rearranged form of bare β-Si3N4(0001), recoil ejection of N from the surface, kick 50° from the outward normal at a random open azimuth to the N atom, which has 2 N-Si bonds to the surface and is outermost, 1.50 nm² cell at 0 K / r²SCAN molecular dynamics (remark: not checked against measurements) / estimated outward kinetic energy of the ejected N atom after a recoil of 10.76 eV: 0.12 eV / estimated outward kinetic energy of the ejected N atom after a recoil of 12.25 eV: 0.78 eV / estimated outward kinetic energy of the ejected N atom after a recoil of 16.72 eV: 2.77 eV